1. Mg$_2$Al$_4$Si$_5$O$_{18}$ (#66), Li-on-Mg substitution (Li$_{\mathrm{Mg}}$), at the defect's most favorable μ limit: r2SCAN with HSE06 band edges (remark: further charges may be stable) formation energy at the VBM for charge state 0 1.97 eV, formation energy at the VBM for charge state -1 3.83 eV